Crystal  Symmetry  System  Functional  Remark  Bulk modulus [GPa]
CuNbO3  P21/c  -  DFT (PBEsol)  -  191
LaCu5  F-43m  -  PET-OMAD-S (machine-learned potential)  -  105
Ni2RhAl3  P3m1  -  DFT (PBEsol)  -  155
Ti2ScN  P63/mmc  -  MACE-MPA-0 (machine-learned potential)  -  125
Hg3Zn2S5  R3m  -  PET-MAD-S 1.6 (machine-learned potential)  -  61
SnSeS  P-4m2  -  rev-vdW-DF2  -  28
RuPd3Co2Si3  Amm2  -  DFT (PBEsol)  -  211
Cu2Al  I4/mmm  on the lattice of Ni2Al  HSE06 hybrid DFT  doubtful  206
Ni2FeTaO6  R3  -  PET-OMat-S (machine-learned potential)  -  180
Mo2Fe3Ni4  C2/m  -  SevenNet-l3i5 (machine-learned potential)  -  181
MoZn4Cd2  I4/mmm  -  DFT (PBEsol)  -  100
Nb4TiC3  P63/mmc  -  MACE-MPA-0 (machine-learned potential)  -  250